The (100) surface of LaGa3 [C2/m] (10.9 Å film) was studied in DFT-LDA, where its theoretical energy band gap equals 0.00 eV.